Computed values

| formula | space group | case | method | remark | E_vac − E_CBM [eV] |
|---|---|---|---|---|---|
| In6Se5S | Cm | freestanding sheet, 2 layers thick | rev-vdW-DF2 | doubtful | 4.99 |
| Al3GaN3P | P3m1 | (11-20) face, 5.0 Å slab | r2SCAN meta-GGA | - | 3.85 |
| beta-sodium disulfide | - | (11-20) face, 11.1 Å slab | DFT (PBE) | - | 2.66 |
| Pb4S3O | - | freestanding sheet | RPBE | - | 2.47 |